Y6Te3Se2 (space group C2/m), neutral Y vacancy (next to 3 Se and 3 Te), 33-atom cell, from the pure elements | PET-OMat-S (machine-learned potential) | formation energy 0.99 eV
CuYCaSTe2 (space group Cmcm), sodium substitutional on calcium (Na_Ca), 1 in every 6 substituted | r2SCAN meta-GGA | lattice parameter a 4.115 angstrom | b-axis lattice constant 14.06 angstrom | lattice parameter c 10.47 angstrom | mean distance between the dopant and its 2 nearest neighbours 2.984 angstrom | lattice volume change on a per-atom basis 0.026 %
ordered WS0.25Te1.75 (space group Cm), neutral vacant tungsten site (Va_W) (site 2 of 4), 24-site supercell | HSE06 hybrid DFT | calculated electronic gap between occupied and empty levels 0.000 eV
Ti2HfC(100) (space group Cmmm), 4.6 Å thick | HSE06 hybrid DFT | calculated band-gap energy 0.00 eV
BaCaCuBiO5 (space group P4mm) | SCAN+rVV10 (remark: doubtful) | density of states within about 0.4 eV of the Fermi energy 0.199 states/eV per atom
VTaSnS6 (space group Cm) | r2SCAN+D3(BJ) | lattice parameter a 18.47 angstrom | b-axis lattice constant 3.478 angstrom | lattice parameter c 5.784 angstrom | ρ 4.854 g/cm^3 | average distance from each atom to its closest neighbor 2.429 angstrom | conventional unit-cell parameter β 91.31 deg
SnSTe (space group C2), neutral Sn-on-Te antisite (site 2 of 2), 24-atom cell, from the pure elements | PET-OMAD-S (machine-learned potential) | formation energy -0.06 eV
Pb3S2Se(010) (space group P21/m), 6.0 Å thick | DFT (PBEsol) | electron affinity 3.01 eV
Cu2AsSe2S(010) (space group Cmc21), 3.7 Å thick | r2SCAN+rVV10 (remark: doubtful: it includes the strain energy of another functional's geometry) | specific surface energy 0.26 J m⁻²
Ta2CaO6(010) (space group C2/m), 5.7 Å thick | DFT (PBEsol) | electron affinity 2.61 eV
SnZr3 (space group Pmmn) | PET-OMAD-S (machine-learned potential) | formation energy per atom -0.41 eV per atom
In8Au4TiZr3 (space group I4/mmm) | vdW-DF2 | density of states within about 0.4 eV of the Fermi energy 0.476 states/eV per atom
Ru2PtNiAl4 (space group P4mm), Pd substituting for Ru (14-fold site), 1 in 8 | r2SCAN+rVV10 (remark: doubtful) | density of states within about 0.4 eV of the Fermi energy 0.342 states/eV per atom
Fe2Pt3Ni3 (space group F222) | r2SCAN meta-GGA | lattice parameter a 7.569 angstrom | b-axis lattice constant 7.569 angstrom | lattice parameter c 14.44 angstrom
Zn3Hg4Te7 (space group Cm), copper substitutional on mercury (Cu_Hg) (site 4 of 4), 1 in every 12 substituted | r2SCAN+D3(BJ) | ΔE_sub 0.22 eV
Co2TaB4(001) (space group Immm), 12.4 Å thick | HSE06 hybrid DFT | density of states within about 0.2 eV of the Fermi energy 0.314 states/eV per atom
CuRhV6 (space group Pm-3), neutral antisite vanadium on the copper sublattice, 32-site supercell | DFT (PBEsol) | density of states within about 0.4 eV of the Fermi energy 1.024 states/eV per atom
Nb2Mg2O7 (space group C2/m) | r2SCAN meta-GGA | calculated smallest direct gap 4.041 eV
HfNbCS (space group P-6m2), (11-20) surface, 5.0 Å film | HISS (remark: doubtful: it includes the strain energy of another functional's geometry) | specific surface energy 2.30 J m⁻²
Cs4Mg2Cd2SbAs3 (space group Fmm2) | r2SCAN meta-GGA | formation energy per atom -0.67 eV per atom
AgBC4PN3 (space group R3m) | DFT (PBEsol) | bulk modulus 42 GPa
K2NiF4-type Ca2SiO4, tungsten substitutional on calcium (W_Ca), 1 in every 10 substituted | rVV10 | total spin moment per cell 1.999 μ_B | maximum local spin moment 1.419 μ_B
MnNaRb2O4 (space group P21/m) | RS-DDH | calculated widest DOS gap near the Fermi level EF 5.073 eV | calculated electronic gap between occupied and empty levels 5.073 eV | maximum local spin moment 1.654 μ_B
AlCu2Zr5 (space group I4/mmm) | PET-MAD-S 1.6 (machine-learned potential) | bulk modulus 105 GPa
Au4TiMg(110) (space group P4/mmm), 9.6 Å thick | HSE12s | density of states within about 0.2 eV of the Fermi energy 0.453 states/eV per atom
BiSrLi(100) (space group P4/nmm), 7.2 Å thick | HSE06 hybrid DFT | calculated smallest direct gap 0.921 eV
Ag2V3 (space group Fmmm) | HSE06 hybrid DFT | density of states within about 0.4 eV of the Fermi energy 0.523 states/eV per atom
GaIrBaO6 (space group P312) | HSE06 hybrid DFT | density of states within about 0.4 eV of the Fermi energy 0.037 states/eV per atom
Hf2Si (space group I4/mcm) | OFR2 | density of states within about 0.4 eV of the Fermi energy 0.445 states/eV per atom
B2 CuGd(110), 7.3 Å thick | DFT (PBEsol) | density of states within about 0.2 eV of the Fermi energy 1.337 states/eV per atom | spin polarisation in the vicinity of the Fermi level -19.22 % | maximum local spin moment 7.056 μ_B
TiMo3S4Se4 (space group P3m1), Cl substituting for S (site 1 of 4), 1 in 16 | GFN1-xTB (tight binding) (remark: doubtful: it relaxed to a cell whose proportions differ from the given one's by over 8%) | density of states within about 0.4 eV of the Fermi energy 0.322 states/eV per atom
In2Mg5Sr (space group Immm) | PET-OMat-S (machine-learned potential) (remark: doubtful: it relaxed to a cell whose proportions differ from the given one's by over 8%) | polycrystalline shear modulus in the Voigt-Reuss-Hill approximation 17.08 GPa | Young's modulus (Voigt–Reuss–Hill average) 43.38 GPa | polycrystalline Poisson's ratio ν (Hill average) 0.270 | longitudinal sound velocity vl (polycrystalline) 4.002 km/s | polycrystalline shear wave velocity 2.248 km/s | Debye temperature from elastic constants 248.4 K